* diamond cubic Si [Fd-3m], C on Si's site next to Pt on Si's site, charge -1, spin 1/2, about Cs symmetry, nucleus: Si with 4 Si at 2.35 to 2.37 Å, 3.8 Å from the atom with the most spin, mean of 2 alike: r2SCAN on HSE06 geometries (remark: the isotropic part lacks core polarization) A_iso(²⁹Si) -38.7 MHz, ²⁹Si anisotropic HFCC A_aniso (A∥ = A_iso + 2A_aniso) -3.47 MHz